* gaseous COBr, name: bromooxocarbon: binary-encounter-Bethe (BEB) theory on Hartree-Fock orbitals with an ωB97M-V threshold (remark: not checked against measurements) total electron-impact ionization cross section at 100 eV 6.32 Å², total electron-impact ionization cross section at 200 eV 5.05 Å², total electron-impact ionization cross section at 500 eV 2.98 Å², total electron-impact ionization cross section at 1000 eV 1.82 Å²